Simulation summary

bare (100) face of TiN, reaction [C2H3O2]* + Ru(EtCp)(dmpd) → dmpd* + [C2H3O2]Ru(EtCp)* (Ru(EtCp)(dmpd) = (2,4-dimethylpentadienyl)(ethylcyclopentadienyl)ruthenium) at a full inhibitor layer of acetic acid (bound by AcOH → C2H3O2* + ½ H2; 5.6 per nm²), 1.78 nm² supercell by rev-vdW-DF2//r2SCAN+rVV10 (remark: not checked against measurements; from a constrained structure, not a true saddle; its electronic state is in doubt) -> activation barrier (from the adsorbed state) 5.84 eV
β-phase Si3N4(0001) covered by 6.0 OH and 6.0 NH per nm², reaction N-H* + Hf(NMe2)4 → N-Hf(NMe2)3* + HNMe2 (Hf(NMe2)4 = tetrakis(dimethylamido)hafnium), 1.50 nm² supercell by HSE06-D3(BJ)//r2SCAN+rVV10 (remark: r2SCAN+rVV10 missed its lab check on barriers; from a constrained structure, not a true saddle; the slab has a lower form) -> activation barrier (from the adsorbed state) 0.70 eV, transition-state energy (relative to the separated reactants) -0.33 eV
otherwise H-terminated Ge(001)-(2×1), reaction Si4H10(g) → Si2H5* + Si2H5* (dissociative adsorption) at the two atoms of one dimer (bare Ge and bare Ge), 2.56 nm² surface cell by HSE06-D3(BJ)//r2SCAN+rVV10 (remark: r2SCAN+rVV10 missed its lab check on barriers) -> activation barrier (from the adsorbed state) 0.25 eV, transition-state energy (relative to the separated reactants) -0.67 eV, reverse barrier 1.98 eV, overall barrier (largest rise from any state to a later one) 0.25 eV
Si(111), with one H on each top Si atom, etch step I(g) → I (on the site's own Ge), with the surface's Ge-I parted (the first reaction of I• near the Ge-Si back bond of (*Si)GeI3), 1.15 nm² cell by HSE06-D3(BJ)//r2SCAN+rVV10 (remark: this method missed its lab check on barriers; a barrierless path may exist; another bond may react more easily; its electronic state is in doubt; semilocal DFT tends to lower or remove radicals' barriers) -> activation barrier (from the adsorbed state) 0.98 eV, reverse barrier 1.01 eV
methylated a-SiO2 (SiOCH model) with 2.8 Si-CH3 and 1.4 OH per nm², reaction OH* + Hhfac → hfac* + H2O (Hhfac = hexafluoroacetylacetone (enol)), 1.45 nm² supercell by r2SCAN+rVV10 (remark: this method missed its lab check on barriers; one patch of a glass that a learned potential made; the slab may have a lower form) -> activation barrier (from the adsorbed state) 1.11 eV, transition-state energy (relative to the separated reactants) 0.25 eV
bare Ru(0001), reaction TiBr4 → TiBr3* + Br*, 1.01 nm² cell by r2SCAN+rVV10 (remark: this method missed its lab check on barriers; a higher saddle may lie on the way; other bonds change too; the adsorbed molecule has a nearly broken bond) -> activation barrier (from the adsorbed state) 0.11 eV
bare W(110), reaction H2 → H* + H*, 1.13 nm² cell by optB88-vdW//r2SCAN+rVV10 (remark: r2SCAN+rVV10 missed its lab check on barriers; the adsorbed molecule has a nearly broken bond) -> activation barrier (from the adsorbed state) 0.05 eV
Si(001)-(2×1) with no spectator adsorbates around the reaction site, reaction Cl* + H* → HCl(g) (recombinative desorption) at neighbouring atoms of two dimers in one row (Ge-Cl and Ge-H), 2.36 nm² surface cell by HSE06-D3(BJ)//r2SCAN+rVV10 (remark: r2SCAN+rVV10 missed its lab check on barriers; a state with two lone dangling bonds may have a lower, spin-polarized form) -> activation barrier 1.37 eV, reverse barrier (from the adsorbed products) 0.02 eV, overall barrier (largest rise from any state to a later one, desorption included) 1.77 eV
Si(001)-(2×1), otherwise clean, 1 subsurface C atom under the site, reaction H* + H* → H2(g) (recombinative desorption) at neighbouring atoms of two dimers in one row (Si-H and Si-H), 2.36 nm² surface cell by r2SCAN+rVV10 (remark: this method missed its lab check on barriers; a bare dimer is flat rather than buckled in some state; a state with two lone dangling bonds may have a lower, spin-polarized form) -> activation barrier 2.69 eV, reverse barrier (from the adsorbed products) 0.49 eV
uncovered (0001) face of alpha-phase Al2O3, reaction SiMe3(NMe2) → SiMe3* + NMe2* (dissociative adsorption), 1.37 nm² surface cell by RPBE//r2SCAN+rVV10 (remark: r2SCAN+rVV10 missed its lab check on barriers) -> activation barrier (from the adsorbed state) 1.92 eV, transition-state energy (relative to the separated reactants) 1.08 eV, reverse barrier 0.77 eV
amorphous Ta2O5 with 4.7 OH per 100 Å² of surface, reaction OH* + BuPO3H2 → O2P(OH)Bu* + H2O (BuPO3H2 = butylphosphonic acid), 1.27 nm² supercell by rev-vdW-DF2//r2SCAN+rVV10 (remark: r2SCAN+rVV10 missed its lab check on barriers; a higher saddle may lie on the way; a lower path may exist; one patch of a glass that a learned potential made; the slab has a lower form) -> activation barrier (from the adsorbed state) 0.12 eV, transition-state energy (relative to the separated reactants) -1.91 eV
amorphous HfO2 with 6.7 OH per nm², reaction O-H* + B2H6 → O-B2H5* + H2, 1.19 nm² cell by ωB97M-V//r2SCAN+rVV10 (remark: r2SCAN+rVV10 missed its lab check on barriers; a lower path may exist; one patch of a glass that a learned potential made; other bonds change too) -> activation barrier (from the adsorbed state) 1.13 eV, transition-state energy (relative to the separated reactants) 0.50 eV, largest barrier from a minimum on the path itself 1.34 eV